Within r²SCAN+rVV10, the reaction P-O + HBr → P-Br + H-O of one molecule with one P-O bond in phosphosilicate glass (P/Si molar ratio 0.125, simulated as Si32P4O74) (unreacted molecule beside a typical bond of length 1.54 Å, where the P under attack has 4 O neighbors and the departing O has 1 P and 1 Si, at 157° to the bond) (remark: the glass is a bond-switching model) is found to have a distance from the attacked P to the leaving O of 1.54 Å, a distance from the attacked P to the molecule's Br of 3.99 Å, a distance from the molecule's Br to the transferred H of 1.43 Å and a distance from the leaving O to the transferred H of 2.54 Å.

Within PBEsol on HSE06 geometries, Al on Y's site next to Al on Y's site in cubic Y2O3 in Ia-3 (charge +1, spin 1/2, on the Y site with 6 O at a mean 2.28 Å and the Y site with 6 O at a mean 2.28 Å, about C1 symmetry, nucleus: O with 1 Al at 1.82 Å and 2 Y at 2.33 to 2.35 Å, 2.84 Å from the atom with the most spin) (remark: a lower, rearranged state exists) is found to have an isotropic ¹⁷O hyperfine coupling a of -10.3 MHz, an axial ¹⁷O hyperfine coupling b (A∥ = a + 2b) of -23.8 MHz, a quadrupole coupling eQVzz/h of ¹⁷O of -1.73 MHz and a net spin on the atom (in its Voronoi cell) of 0.158 electrons.

Within ωB97X-D3(BJ), the gas-phase ligand exchange TiBr4 + TiCl4 → TiBr3Cl + TiBrCl3 is found to have a transition-state entropy at 298 K and 1 bar (relative to the separated reactants, singlet path, step 1 of 2) of -159.9 J/(mol K) and a zero-point contribution to the transition-state enthalpy (relative to the separated reactants, singlet path, step 1 of 2) of 1.4 kJ/mol.

The Si interstitial (Si_i) in ordered In0.25Al0.75P in P-43m (ordered alloy) was studied in DD-RSH-CAM (remark: a lower state may be missing; a charge may not be stable; this method missed its lab check), where its lowest stable charge equals -2 e.

The band of the C-C stretch of CH bonded to two C, Ir and Pt (mixed with the C-C stretch of CH bonded to two C and Pt; bend of CH bonded to two C, Ir and Pt; one mode per cell) at the reacting site after the step Pt(MeCp)Me3 → C9H15Pt* + H* (Pt(MeCp)Me3 dissociates at a C-H bond of the ring's methyl) on O/Ir(111) at θ = 1/4 ML, fcc hollow sites, (2×2) (lateral cell size 1.0 nm²) was studied in rev-vdW-DF2 (remark: the product may have lower forms), where its mean length of the stretching bonds equals 1.489 Å.

titanium dioxide (TiO2) in I4_1/amd (anatase, tension in the [100] direction, remaining stresses allowed to relax) was studied in PBEsol (remark: not checked against measurements; in r2SCAN an instability sets in before the peak), where its engineering tensile strain at the peak stress equals 22.5 %.

the reaction SiCl4* → SiCl3* + Cl* on Si-terminated NbSi2(10-12) precovered with 9.1 Cl per nm² (simulation cell of 1.53 nm² in the surface plane) was studied in harmonic transition-state theory on optB88-vdW//rev-vdW-DF2 (remark: the same calculation in rev-vdW-DF2 missed its lab check on clean surfaces' barriers; the surface itself rearranges; the layer rearranges into a lower form than its reference; the layer has a lower arrangement that the search missed; the barrier may be too high, as the path starts above the reactants' lowest state; counts from the reactant's rearranged layer; the top may be too high, as its layer is in a higher form than the reactant's; the search may have missed a lower arrangement of the layer; may include a further rebuilding of the surface; the barrier may be too low, as DFT didn't follow the whole path; may be too fast, as any rise to the separated fragments isn't counted), where its log10 of the forward rate constant in s⁻¹ (200 °C) equals -9.7, its log10 of the forward rate constant in s⁻¹ (300 °C) equals -5.8 and its log10 of the forward rate constant in s⁻¹ (400 °C) equals -3.0.

A N atom occupying an O lattice site adjacent to a Ga atom occupying a Hf lattice site (N_O–Ga_Hf) in ordered Hf0.5Zr0.5O2 in Pc (polar orthorhombic phase, Hf and Zr in alternate (001) planes, charge -1, spin 1/2, on the O site with 2 Hf and 1 Zr at a mean 2.11 Å, about C1 symmetry, nucleus: Zr with 6 O at 2.02 to 2.31 Å and 1 N at 2.25 Å, 2.25 Å from the atom with the most spin) was studied in HSE06 (remark: this charge is never the stable one; the isotropic part is numerically unsure by about 3 MHz; the isotropic part lacks core polarization), where its principal ⁹¹Zr hyperfine value (smallest in size) equals 8.67 MHz, its principal ⁹¹Zr hyperfine value (middle in size) equals 10.5 MHz and its principal ⁹¹Zr hyperfine value (largest in size) equals 11.2 MHz.

Within r²SCAN+rVV10, the reaction Al-N + HCl → Al-Cl + H-N of one molecule with one Al-N bond in Al3O3N glass (reacted structure, one 1.97 Å bond chosen as representative, attacked Al (3 O, 2 N), leaving N (4 Al, at 88°, 98° and 124° to the bond)) (remark: a learned potential made the glass; other bonds change too; the molecule falls apart with no barrier) is found to have a Bader charge of the attacked Al of 2.44 e, a Bader charge of the leaving N of -1.99 e, a Bader charge of the molecule's Cl of -0.89 e and a Bader charge of the transferred H of 0.37 e.

Within r²SCAN, an Y atom occupying a Mg lattice site (Y_Mg) in ordered Mg0.25Zn0.75Se in P-43m (ordered alloy) is found to have a distance from the Y atom to its nearest neighbour, Se (charge +1) of 2.70 Å and a displacement of the Y atom from the lattice site (charge +1) of 0.02 Å.

Within r²SCAN, N on O's site next to Sr on La's site in rhombohedral LaAlO3 in R-3c (charge +2, C1 symmetry, local vibrational mode: the 2nd highest of 3 found about its light atoms, mainly a stretch of O-N) (remark: its lab check passed, but had no case like this) is found to have an isotope shift of the harmonic wavenumber (¹⁵N in place of ¹⁴N at the defect's N) of -5.2 cm-1 and an isotope shift of the harmonic wavenumber (¹⁸O in place of ¹⁶O at a nearby O) of -28.1 cm-1.

Within RPBE on r²SCAN geometries, interstitial Pt in TaB2 in P6/mmm (remark: not checked against measurements; it pushes an atom of B off its site) is found to have a solution energy (against bulk Pt) of 6.16 eV.

an intermediate in the gas-phase ligand-exchange reaction TaH2I3 + BH3 → TaH3I2 + BH2I (S = 0, new bonds formed and old bonds not yet broken) was studied in PBE0-D3(BJ)//ωB97X-D3(BJ) (remark: not checked against measurements), where its enthalpy at 298 K relative to the separated reactants equals -119.0 kJ/mol.

an O vacancy near the interface of orthorhombic Hf0.5Zr0.5O2(100) on amorphous Al2O3 (3.3 Å into the orthorhombic Hf0.5Zr0.5O2 from interface 1, at a site bonded to 1 Hf + 2 Zr) was studied in HSE06 (remark: one site in one model; this method missed its lab check), where its isotropic Zr-91 hyperfine coupling of the atom with the most spin (charge state +1) equals -120.0 MHz.

Within HSE06 ΔSCF, an O atom (bonded to 2 Si at 1.61 to 1.66 Å with an angle of 122°; 4.2 Å from the defect's centre; 1.6 Å into the amorphous SiO2 from the interface) at an O vacancy (charge +2; 0.4 Å into the orthorhombic Hf0.5Zr0.5O2 from the interface) in a stack of (100)-oriented orthorhombic Hf0.5Zr0.5O2 on amorphous SiO2 (remark: atoms' shifts narrowly missed their lab check; one small model of the interface; the alloy is an ordered stand-in) is found to have a core-level O 1s binding-energy shift (relative to the same atom without the defect) of 2.67 eV.

Within PBEsol ΔSCF on r²SCAN geometries, a Mo atom occupying an In lattice site adjacent to a C atom occupying an O lattice site (Mo_In–C_O) in bixbyite indium oxide in Ia-3 (charge +3, on the In site with 6 O at 2.18 Å, atom: O with 1 C at 1.34 Å and 2 In at 2.19 to 2.45 Å, 1.3 Å from the defect) (remark: such values missed their lab check; less sure, as charge may have moved towards the hole) is found to have a core-level O 1s binding-energy shift (relative to the perfect crystal) of 3.15 eV.

The reaction H(g) → H(surface) on H-passivated Ge(111) slab, one H per top Ge atom, with 1.6 H per square nanometre adsorbed on it (lateral cell area of 1.25 nm²) was studied in r²SCAN+rVV10 (remark: this method missed its lab check on metals; a rebuilt layer, which a real surface needn't reach), where its mean reaction energy (from zero up to this coverage) equals -1.94 eV.

An ordered monolayer of the alcohol C10H5F17O (R-OH → RO* + H*, R = 1H,1H,2H,2H-perfluorodecyl, H* on a surface anion) on pristine MgO(100) (molecules packed at 3.79 per nm², 2 to a cell) was studied in rev-vdW-DF2 (remark: this kind of calculation missed its lab check; protons moved, so the layer isn't quite the equation's product), where its monolayer thickness (from the uncoated surface's top atom to the molecules', not counting H) equals 14.5 Å.

Within rev-vdW-DF2, the reaction CoH(PF3)4* → Co(PF3)4* + H* on Si-terminated CoSi2(111) precovered with 6.1 Si per nm² (1.49 nm² cell) (remark: this method missed its lab check on clean surfaces' barriers; the barrier may be too low, as DFT didn't follow the whole path; the clean surface's cell may differ in width) is found to have an energy of the transition state less that on the clean surface, both relative to the gas of -0.58 eV.

Within r²SCAN, a vacant O site adjacent to a Si atom occupying a Hf lattice site (Vac_O–Si_Hf) in baddeleyite-type hafnium oxide (O site with Hf coordination number 3 and average bond distance 2.08 Å, supercell moment 0 μB for charge -2, 1 μB for charge -3, metastable atomic arrangement for charge -2) (remark: it has rearranged away from the named sites; one charge is never the lowest (negative U)) is found to have a mass-weighted displacement ΔQ between the charge states (-2/-3) of 4.55 amu^½ Å and a largest displacement of an atom between the charge states (-2/-3) of 0.48 Å.

Within PBEsol ΔSCF on HSE06 geometries, an O atom (bonded to 2 Si at 1.65 Å with an angle of 116°; bonded to the added Si; 1.6 Å into the amorphous SiO2 from the interface) at Si on C's site (charge 0; 0.2 Å into the amorphous SiO2 from the interface) in a stack of SiO2/4H-SiC(1-100) interface (remark: atoms' shifts narrowly missed their lab check; one small model of the interface) is found to have a core-level O 1s binding-energy shift (relative to the same atom without the defect) of -0.35 eV, an initial-state part of the O 1s shift (relative to the same atom without the defect) of -0.42 eV and a final-state (screening) part of the O 1s shift (relative to the same atom without the defect) of 0.07 eV.

the aqueous cleavage of the Sn-O bond of Sn(OH)3-OIn(OH)2(H2O) (a cluster model of an oxide of In, Ga, Zn or Sn, such as IGZO or ITO) by F⁻ (3 further explicit waters, etchant at 1 mol/L, a path on which the metal first binds the new group) was studied in PBE0-D3(BJ)/SMD//B3LYP-D4 (remark: this method missed its lab check; the change with temperature is unreliable; the metal has fewer neighbors than in many solids, so may react far more easily than its film; the metal may hold too few waters; ωB97M-V's barriers on metals are below measured ones; forms with a further bridge, which can be much lower, were left out), where its log10 of the Eyring rate per bond in s⁻¹ (80 °C, 1 mol/L of etchant) equals 6.0.

Within LAK on r²SCAN geometries, an O atom (bonded to 2 Ga and 1 Zn; 2.99 Å from the defect) at an O vacancy holding one H (charge +1; as H on metal; the missing O was bonded to 3 In; nearest metals In at 2.0 Å, In at 2.1 Å, In at 2.4 Å, Ga at 3.1 Å and Zn at 3.3 Å) in amorphous In-Ga-Zn oxide (In:Ga:Zn = 2:3:1) (remark: such values missed their lab check; a learned potential made the glass) is found to have a quadrupole coupling C_Q of ¹⁷O of 5.59 MHz.

Within harmonic transition-state theory on RPBE//rev-vdW-DF2, the dissociation of adsorbed SiHCl3 into adsorbed SiCl3 and H on the Cl-covered, Si-terminated TaSi2(10-12) surface (7.9 Cl nm⁻²) (simulation cell of 1.53 nm² in the surface plane) (remark: the surface itself rearranges; the layer rearranges into a lower form than its reference; counts from the reactant's rearranged layer; the top may be too high, as its layer is in a higher form than the reactant's; may include a further rebuilding of the surface; may be too fast, as any rise to the separated fragments isn't counted; the reactant is unbound in this method, so this means little) is found to have a log10 of the forward rate constant in s⁻¹ (200 °C) of -14.7, a log10 of the forward rate constant in s⁻¹ (300 °C) of -10.0 and a log10 of the forward rate constant in s⁻¹ (400 °C) of -6.8.